First-principles data

Formula  Space group  System  Theory  Remark  Result
C2 adsorbed on Rh(111)  -  -  rev-vdW-DF2  -  adsorbate net charge from Bader charge analysis -0.68 e; adsorption-induced work function change at a coverage of one adsorbate per 1.01 nm² 0.12 eV; highest harmonic wavenumber of the adsorbate 1205 1/cm
H2O impurity (one molecule, intact or as two OH) in amorphous 1:3:6 In-Ga-Zn oxide  -  at a site beside a void where it rests at charge 0 as two hydroxyls, with O bonded to Zn at 1.96 Å, Zn at 2.01 Å, Zn at 2.08 Å, and O bonded to Zn at 1.96 Å, Zn at 1.97 Å  HSE06  a learned potential made the glass; not checked against measurements, and a related check on crystals missed; one site in one model  energy of two hydroxyls relative to the intact molecule -0.57 eV
uncovered (111) face of copper  -  O atom (in Cl3MoO; bonded to Mo) of the adsorbed product of the step MoOCl4 → MoOCl3* + Cl*, adsorbate coverage of 1.14 per nm²  RPBE ΔSCF on r2SCAN+rVV10 geometries  its lab check passed, but had no case like this; may be in another magnetic state; the product may have lower forms  BE(O 1s) relative to the Fermi edge with single-line experimental calibration 530.00 eV
AsH⁻ + Br dissociation channel of electron attachment to an isolated AsHBr molecule  -  -  CCSD(T)//ωB97X-D3(BJ)  not checked against measurements  0 K thermochemical threshold energy 1.47 eV
one Pd atom on free-standing pristine monolayer WSe$_2$ in the 1H phase, under 4% biaxial tension  -  at its adsorption site  r2SCAN+rVV10  -  Bader charge of Pd 0.04 e; Pd magnetic moment (Hirshfeld) 0.00 μ_B; net spin moment 0 μ_B; shortest palladium–selenium distance 2.44 Å; shortest palladium–tungsten distance 2.78 Å
reaction TiCpCl* → TiCl* + (Cp)* on Al-terminated Al3Ti(110)  -  -  rev-vdW-DF2  this method puts whole depositions too far uphill  reaction energy at infinite separation of the adsorbed species 1.23 eV
β-Si$_3$N$_4$(0001) (NH$_2$: 6.0 nm⁻², NH: 6.0 nm⁻²)  -  band of the N-H stretch of weakly hydrogen-bonded NH bonded to two Si (mixed with the N-H stretch of hydrogen-bonded NH bonded to two Si; one mode per cell) at the reacting site after the step Mo(CO)6 → Mo(CO)5* + CO, lateral cell size 1.5 nm²  PBEsol  the product may have lower forms  bond length averaged over the stretching bonds 1.029 Å
amorphous indium gallium zinc oxide with an atomic ratio of In:Ga:Zn = 3:2:1  -  O atom (bonded to 4 In; 3.21 Å from the defect) at an O vacancy holding two H (charge 0; as two H on metals; the missing O was bonded to 2 In, 1 Ga and 1 Zn; nearest metals Zn at 1.9 Å, Ga at 2.1 Å, In at 2.5 Å, In at 3.1 Å and In at 3.6 Å)  r2SCAN  not checked against measurements; a learned potential made the glass; with the core hole its sign may differ  initial-state O 1s core-level binding energy shift relative to the O average in the defect-free film -0.56 eV; O 1s BE shift (initial state only, same atom, defective minus pristine) -0.11 eV
the gas-phase reaction Co(acac)3 + H2O → Co(OH)(acac)2 + Hacac  -  acac: acetylacetonato  PBE0-D3(BJ)  not checked against measurements; a ground state's spin is unsure  enthalpy of reaction at 298 K 99.0 kJ/mol; reaction entropy change at 298 K, 1 bar 94 J/(mol K)
ordered Hf$_{0.5}$Zr$_{0.5}$O$_2$  P$\bar{1}$  Ta$_{Zr}$ defect, atomically ordered alloy  DD-RSH-CAM  this method missed its lab check  highest stable defect charge state 1 e; lowest charge state that is stable -1 e
Si(100)-(2×1), with one F on each dimer atom  -  C atom (in CH3; bonded to 3 H, and to Si of the surface) of reacted AlMe3 (split into C2H6AlF (with F from the slab, on F) and CH3 (on Si)), coverage 0.85 per nm²  r2SCAN+rVV10  other products may be lower  d(C–H) 1.09 Å; adsorbate–surface C–Si bond length 1.88 Å; height above the topmost non-hydrogen atom of the adsorbate-free surface 0.3 Å
amorphous InGaZnO4 (cooled at 270 K/ps)  -  O atom (bonded to 1 In and 2 Zn; 3.69 Å from the defect) at an O vacancy holding two H (charge +2; as one H on metal and a hydroxyl; the missing O was bonded to 3 Zn; nearest metals Zn at 1.8 Å, Zn at 2.2 Å, Zn at 2.5 Å, Zn at 3.2 Å and In at 3.7 Å)  r2SCAN  such values missed their lab check; a learned potential made the glass  electric quadrupole coupling constant C_Q of the O-17 nucleus 4.66 MHz; electric field gradient asymmetry parameter 0.66